| Crystal | System | Method | Remark | Effect of solute on work of separation, per solute atom, Rice-Wang (positive = cohesion-enhancing, negative = embrittling), without solute rearrangement to other surface sites [eV] |
|---|---|---|---|---|
| Zn at the Σ5 symmetric tilt grain boundary on the (310) plane with [001] tilt axis in fcc Cu | 0.81 nm² per solute atom | RPBE | only its sign in r2SCAN was checked against measurements | -0.04 |